formula & functional & GB segregation free energy [eV] & lowest site segregation energy ΔE$_{seg}$ [eV] & volume change per solute atom [Å3] \\
\hline
Mg in Al at 500 K & r2SCAN meta-GGA & -0.328 & -0.421 & 5.55 \\
Ca in Al at 750 K & r2SCAN meta-GGA & -1.07 & -1.44 & 17.4 \\